Calculated properties

DFT-r2SCAN predicts that orthorhombic Fe6 Ga6 Hf1 (space group Immm, #71) has a mean Bader effective charge QB of Hf of 1.56 e, a mean Bader effective charge QB of Fe of -0.07 e and a mean Bader effective charge QB of Ga of -0.20 e.
DFT-r2SCAN gives TiTa5 (space group Cmmm) a mean Bader effective charge QB of Ti of 1.00 e and a mean Bader effective charge QB of Ta of -0.20 e.